| Formula | Space group | observed | Theory | Remark | Result |
|---|---|---|---|---|---|
| Li2CoMn(PO4)2 | P21/m | - | HSE | - | maximum absolute site-projected moment within Mn spheres 4.24 μ_B; maximum absolute site-projected moment within Co spheres 2.64 μ_B |
| tetragonal francium calcium chloride Fr4Ca3Cl10 | I4/mmm | - | r2SCAN+rVV10 | - | effective mass of holes in the a–b plane 4.5 mₑ; c-axis hole mass m_h,c 27 mₑ |
| CuCoZrS4 | Imma | - | r²SCAN | - | K_0 98 GPa |
| monoclinic C7H13Cl2N3O2 | P21 | - | r2SCAN+rVV10 | - | electron effective mass along [101] 4.1 mₑ; electron effective mass along [010] 4.5 mₑ; electron effective mass along an axis tilted 6 degrees from [10−1] 20 mₑ |
| tetragonal AcMgZn2In intermetallic | I-4m2 | - | r²SCAN | - | E_f -0.41 eV per atom |
| orthorhombic potassium sodium titanium sulfide KNaTiS3 | Cmcm | - | r2SCAN+rVV10 | - | electric field gradient V_zz at K 1.79 ×10²¹ V/m²; K quadrupolar asymmetry parameter η_Q 0.88; magnitude of the K quadrupole coupling constant 2.61 MHz; K NQR frequency ν_NQR (highest line) 1.46 MHz; electric field gradient V_zz at Na 0.34 ×10²¹ V/m²; Na quadrupolar asymmetry parameter η_Q 0.87 |
| cubic rubidium silver gadolinium chloride Rb2AgGdCl6 | Fm-3m | - | r2SCAN+rVV10 | - | fully spin-polarised energy range at the top of the valence band 0.05 eV; absolute difference between majority- and minority-spin CBM energies 0.92 eV |
| orthorhombic BaIn4Ga2 intermetallic | Cmmm | - | r²SCAN | - | E_f -0.30 eV per atom |
| cubic MgRu2Sn intermetallic | Fm-3m | - | r²SCAN | - | R(450 nm) 45 %; R(550 nm) 42 %; R(633 nm) 32 %; R(650 nm) 30 % |
| cubic Cs3SbO3 | P213 | - | r2SCAN+rVV10 | - | energy above the convex hull 0.0 meV per atom; cohesive energy E_c 3.66 eV per atom; ρ_calc 5.05 g/cm3; SOC-corrected formation energy -1.705 eV per atom |
| rhombohedral Mg3Au2Al7 intermetallic | R-3m | - | r²SCAN | - | bulk resistivity times mean free path along the axis where the product is largest 33.1 ×10⁻¹⁶ Ω m² |
| monoclinic NaGe2VO6 | C2/c | - | r2SCAN+U | - | maximum integrated spin magnetization within an atomic sphere 1.52 μ_B |
| tetragonal ZrPd6Pt2 intermetallic | P42/mnm | - | r²SCAN | - | average QTAIM atomic volume of Zr 11.7 Å³; average QTAIM atomic volume of Pd 15.3 Å³; average QTAIM atomic volume of Pt 17.9 Å³ |
| hexagonal platinum indium gallium germanide PtIn3Ga3Ge2 | P-62m | - | r²SCAN | - | DOS at the Fermi level (SOC included) 0.39 per eV per atom |
| tetragonal CrFe3Rh12 intermetallic | P4/mmm | - | r²SCAN | - | E_f -0.12 eV per atom |
| orthorhombic YbAl3CmO7 | Cmm2 | - | r²SCAN | - | Al–O nearest-neighbor distance 1.73 Å; d_NN(Cm–O) 2.40 Å; Yb–O nearest-neighbor distance 2.42 Å |
| triclinic neodymium vanadium oxide NdVO3 | P-1 | NdVO3 (distorted perovskite, Pnma): ordered moment = 1.2 μB (for V, 4.2 K, neutron diffraction) | HSE | 4f moments left out | maximum absolute site-projected moment within V spheres 1.50 μ_B |
| triclinic FeGa2SeS3 | P1 | - | r²SCAN | - | volume 22.0 Å^3/atom |
| tetragonal Ta2MnFe intermetallic | P4/mmm | - | r²SCAN | - | elastic constant C11 411 GPa; elastic constant C12 144 GPa; elastic constant C13 153 GPa; elastic constant C33 392 GPa; elastic constant C44 88.5 GPa; elastic constant C66 84.0 GPa |
| Ca6Si5N2 | Pmmn | - | r²SCAN | - | L* 66; CIE a* -3; CIE b* 0.00; metric chroma C*_ab 3 |
| cubic magnesium cadmium selenide Mg3CdSe4 | P-43m | - | r2SCAN+rVV10 | - | Se quadrupolar asymmetry parameter η_Q 0.00 |
| tetragonal Sc2ZrCu intermetallic | P4/mmm | - | r²SCAN | - | occupation n_3d per Sc atom 1.9; DOS-weighted average of E − E_F over occupied Sc 3d states -1.36 eV; occupation n_4d per Zr atom 3.3; DOS-weighted average of E − E_F over occupied Zr 4d states -0.98 eV; occupation n_3d per Cu atom 9.7; DOS-weighted average of E − E_F over occupied Cu 3d states -3.28 eV |
| triclinic sodium metaphosphate | P-1 | - | r²SCAN | - | DOS effective mass m_d* of the conduction band 0.53 mₑ; electron effective density of states (Nc) at 300 K 9.7e+18 cm⁻³; energy offset of the second conduction band from the first 1.99 eV; m_h* 17 mₑ; density of states effective mass of holes 15 mₑ; effective valence band density of states (300 K) 1.4e+21 cm⁻³ |
| tetragonal ytterbium indium germanide Yb2InGe2 | P4/mbm | - | r²SCAN | - | E_f -0.72 eV per atom |